First-principles data

With r2SCAN+rVV10, we obtain for Hg<sub>3</sub>Sn<sub>2</sub>Se<sub>4</sub>Te (No. 160) a ΔE<sub>f</sub> of -0.26 eV atom⁻¹. With TM, we obtain for TiSnS<sub>2</sub>Te<sub>2</sub> (No. 5) (remark: doubtful: it includes the strain energy of another functional's geometry) a ΔE<sub>f</sub> of -0.47 eV atom⁻¹. Calculations on KScC₂O₆ (R3̄, no. 148) with PBEsol yield a ΔE<sub>f</sub> of -2.19 eV atom⁻¹. With PBEsol, we obtain for InGa<sub>3</sub>Al<sub>2</sub>P<sub>4</sub>As<sub>2</sub> (No. 8) a ΔE<sub>f</sub> of -0.38 eV atom⁻¹. Calculations on Hf<sub>2</sub>FePd<sub>9</sub> (No. 164) with r²SCAN (remark: not the ground state) yield a ΔE<sub>f</sub> of -0.65 eV atom⁻¹. With PET-OMAD-S (machine-learned potential), we obtain for MgCdZnSe<sub>3</sub> (No. 160) a ΔE<sub>f</sub> of -0.80 eV atom⁻¹. With AM05, we obtain for CrPdFe2Ni2 (Imm2) (remark: not the ground state; doubtful: it includes the strain energy of another functional's geometry) a ΔE<sub>f</sub> of 0.23 eV atom⁻¹. With MACE-MPA-0 (machine-learned potential), we obtain for NaLi<sub>2</sub>S<sub>9</sub> (No. 44) (remark: doubtful: it relaxed to a cell whose proportions differ from the given one's by over 8%) a ΔE<sub>f</sub> of -0.38 eV atom⁻¹. Calculations on ordered Mg<sub>0.25</sub>Zn<sub>0.75</sub>S<sub>0.75</sub>Te<sub>0.25</sub> (No. 156) with r²SCAN yield a ΔE<sub>f</sub> of -1.00 eV atom⁻¹. With PET-OMat-S (machine-learned potential), we obtain for ZrRhPdCu (No. 47) a ΔE<sub>f</sub> of -0.65 eV atom⁻¹. Calculations on Sc2Ni2Sn (Immm) with PET-OMat-S (machine-learned potential) yield a ΔE<sub>f</sub> of -0.58 eV atom⁻¹. With PBEsol, we obtain for KInSe (No. 63) a ΔE<sub>f</sub> of -0.79 eV atom⁻¹. Calculations on AuInSn (P42/mmc) with r2SCAN+D3(BJ) (remark: doubtful: it includes the strain energy of another functional's geometry) yield a ΔE<sub>f</sub> of -0.19 eV atom⁻¹. Calculations on LiAuO<sub>2</sub> (No. 63) with PBEsol yield a ΔE<sub>f</sub> of -0.79 eV atom⁻¹. Calculations on MgZn2S3 (P3m1) with rSCAN yield a ΔE<sub>f</sub> of -1.21 eV atom⁻¹. Calculations on VPtGa (No. 194) with MS0 (remark: not the ground state; doubtful) yield a ΔE<sub>f</sub> of -0.59 eV atom⁻¹.